compound & space group & method & DMC correction to the cohesive energy [eV atom⁻¹] \\
\hline
Rb$_{2}$Mg(H$_{2}$P$_{2}$O$_{7}$)$_{2}$·2H$_{2}$O & P$\bar{1}$ & diffusion Monte Carlo on cohesion (with LDA's fixed nodes, against r2SCAN+rVV10) & -0.09 \\
Al2 Mg1 S4 & Pnma & diffusion Monte Carlo on cohesion (with LDA's fixed nodes, against r2SCAN) & -0.02 \\
B1 Ca3 O3 Sb1 & P6$_{3}$/mmc & diffusion Monte Carlo on cohesion (with LDA's fixed nodes, against r2SCAN) & -0.14 \\
Rb2Se2 & P-62m & diffusion Monte Carlo on cohesion (with LDA's fixed nodes, against r2SCAN) & 0.07 \\
Be1 Ca2 N2 & I4/mmm & diffusion Monte Carlo on cohesion (with LDA's fixed nodes, against r2SCAN) & -0.22 \\
K4 Na2 O6 Te1 & P2$_{1}$/c & diffusion Monte Carlo on cohesion (with LDA's fixed nodes, against r2SCAN) & -0.09 \\
alpha-AlF$_{3}$ & - & diffusion Monte Carlo on cohesion (with LDA's fixed nodes, against r2SCAN) & 0.02 \\
Al1 Cs3 Te3 & P2$_{1}$/c & diffusion Monte Carlo on cohesion (with LDA's fixed nodes, against r2SCAN+rVV10) & -0.01 \\
CaMg2As2 & P-3m1 & diffusion Monte Carlo on cohesion (with LDA's fixed nodes, against r2SCAN) & -0.10 \\
Li2CaSiSe4 & I-42m & diffusion Monte Carlo on cohesion (with LDA's fixed nodes, against r2SCAN) & 0.05 \\
Ba3 Na1 O6 Sb1 & R$\bar{3}$c & diffusion Monte Carlo on cohesion (with LDA's fixed nodes, against r2SCAN) & -0.03 \\
Rb2Sr3I8 & R-3m & diffusion Monte Carlo on cohesion (with LDA's fixed nodes, against r2SCAN) & 0.07 \\
Mg3N2 & Ia-3 & diffusion Monte Carlo on cohesion (with LDA's fixed nodes, against r2SCAN) & -0.10 \\
B3 O6 Sc1 & Ibam & diffusion Monte Carlo on cohesion (with LDA's fixed nodes, against r2SCAN) & -0.07 \\
Ca10 F2 O24 S3 Si3 & P$\bar{6}$ & diffusion Monte Carlo on cohesion (with LDA's fixed nodes, against r2SCAN) & -0.10 \\
beta-BaB$_{4}$O$_{7}$ & - & diffusion Monte Carlo on cohesion (with LDA's fixed nodes, against r2SCAN) & -0.04 \\
Ba1 F8 Sc2 & C2 & diffusion Monte Carlo on cohesion (with LDA's fixed nodes, against r2SCAN) & 0.00 \\
monoclinic Y$_{4}$Al$_{2}$O$_{9}$ & - & diffusion Monte Carlo on cohesion (with LDA's fixed nodes, against r2SCAN) & -0.01 \\
Ba2H3I & P-3m1 & diffusion Monte Carlo on cohesion (with LDA's fixed nodes, against r2SCAN) & 0.02 \\
As1 Br1 F8 O1 & Pna2$_{1}$ & diffusion Monte Carlo on cohesion (with LDA's fixed nodes, against r2SCAN+rVV10) & -0.18 \\
LiSi2O4(OH) & C2/m & diffusion Monte Carlo on cohesion (with LDA's fixed nodes, against r2SCAN) & 0.01 \\
alpha-Al$_{2}$O$_{3}$ & - & diffusion Monte Carlo on cohesion (with LDA's fixed nodes, against r2SCAN+rVV10) & -0.14 \\
O9 P3 Sb1 & Cc & diffusion Monte Carlo on cohesion (with LDA's fixed nodes, against r2SCAN) & -0.02 \\
4H-SiC & - & diffusion Monte Carlo on cohesion (with LDA's fixed nodes, against r2SCAN) & 0.08 \\